{"compound": "Cu4ScTe4", "space_group": "I-42m", "method": "r2SCAN meta-GGA", "nearest neighbours (Cu–Te) [Å]": 2.59, "nearest neighbours (Sc–Te) [Å]": 2.74}
{"compound": "TiNiPd2", "space_group": "P4/mmm", "method": "r2SCAN meta-GGA", "quadrupole coupling size (Ni) [MHz]": 16.5, "highest NQR line (Ni) [MHz]": 8.24, "field gradient Vzz (Pd) [×10²¹ V/m²]": -7.76, "field gradient's asymmetry (Pd)": 0.34, "quadrupole coupling size (Pd) [MHz]": 124, "highest NQR line (Pd) [MHz]": 36.4}
{"compound": "Ra2AmS6", "space_group": "P42/nmc", "method": "r²SCAN+rVV10 shifted to the HSE06 gap", "refractive index at long wavelengths": 2.93, "electronic permittivity": 8.56, "refractive index at 589 nm": 1.76, "birefringence at long wavelengths": 0.335, "birefringence at 589 nm": 0.848, "onset of direct absorption at 1 per μm [eV]": 1.00}
{"compound": "CoNi2Zn", "space_group": "Pmmm", "method": "r2SCAN meta-GGA", "unscreened plasma energy of free electrons [eV]": 6.06, "least unscreened plasma energy over polarisations [eV]": 5.46, "lowest plasmon [eV]": 11.90, "plasmonic quality −ε1/ε2 at 633 nm": 0.66, "sunlight absorbed by an opaque piece [%]": 31, "daylight through a 10 nm film [%]": 25}
{"compound": "alpha-PbO2-type MgF2", "method": "r2SCAN meta-GGA", "mean electron effective mass [m_e]": 0.54}
{"compound": "Hf2AlSn", "space_group": "P21/m", "method": "r2SCAN meta-GGA", "mean interband ε2 from 800 to 2500 nm": 23}
{"compound": "La2BiInO7", "space_group": "Imma", "method": "r2SCAN meta-GGA", "gap slope with pressure [meV/GPa]": 29.8, "calculated gap slope with log volume [eV]": -4.51, "calculated least direct gap slope with log volume [eV]": -4.51, "hydrostatic bulk modulus [GPa]": 151}
{"compound": "CsBaInF6", "space_group": "Imma", "method": "r2SCAN meta-GGA", "hole mass (along b) [m_e]": 1.6}